Simulation summary

r²SCAN shifted to the HSE06 gap gives monoclinic FrAsBrF3 (C2/m, #12) a direct absorption onset at α = 1 μm⁻¹ of 5.03 eV, a theoretical E_onset − E_g of 0.03 eV, a direct absorption onset at α = 10 μm⁻¹ of 5.41 eV, an absorption coefficient at 589 nm from direct transitions of 0.00 per μm and an ideal solar cell efficiency for a 0.5 μm thick absorber with direct absorption only of 0.0 %. r²SCAN predicts that tetragonal Ba2MgCu3Sn4 (P-4m2, #115) has an intensity reflection coefficient at 450 nm of 42 %, an intensity reflection coefficient at 550 nm of 38 %, an intensity reflection coefficient at 633 nm of 45 % and an intensity reflection coefficient at 650 nm of 46 %. r²SCAN predicts that cubic Ba3Lu2Zn5O11 (F-43m, #216) has an electron effective mass m_n* (density of states) of 0.38 m0, an effective density of states at the conduction band edge at 300 K of 5.9e+18 cm^-3, an energy distance from the lowest conduction band to the next of 1.79 eV, an effective mass (holes) of 2.4 m0, a m*_DOS,h of 6.1 m0 and an effective density of states for holes at T = 300 K of 3.8e+20 cm^-3. HSE predicts that rhombohedral NiSc2TiO6 (R3, #146) has a theoretical bandgap of 4.61 eV. r²SCAN+rVV10 predicts that TlGdMnSe3 (Cmcm) has an abs(m_spin) on Gd (SOC) of 6.96 μ_B and an abs(m_spin) on Mn (SOC) of 4.10 μ_B. r²SCAN gives orthorhombic SrAg2Al10 (Fmmm, #69) a shear modulus of elasticity of 34.1 GPa, a Young's modulus E of 89.0 GPa, a lateral contraction ratio ν of 0.31, a crystal density of 4.03 g/cc, a bulk modulus of 76.3 GPa and a universal anisotropy of 0.27. r²SCAN gives hexagonal TaRhP (P-62m, #189) an abs. cross section per particle volume (small sphere in water, 400–700 nm) of 12 μm²/μm³ and an abs. cross section per particle volume (small sphere in water, 700–1350 nm) of 4.2 μm²/μm³. r²SCAN predicts that trigonal RbNaPbF6 (P312, #149) has an average Bader volume per Rb atom of 27.8 Å3, an average Bader volume per Na atom of 8.3 Å3, an average Bader volume per Pb atom of 13.2 Å3 and an average Bader volume per F atom of 18.4 Å3.